ZrAu$_{6}$Al$_{2}$ (P$\bar{3}$m1)
functional: DFT-r2SCAN
density of states at the Fermi energy: 0.42 per eV per atom

ThPo$_{2}$Cl$_{2}$ (C2/m)
functional: r2SCAN+rVV10
reflectance at 450 nm: 28 %
reflectance at 550 nm: 31 %
reflectance at 633 nm: 39 %
reflectance at 650 nm: 40 %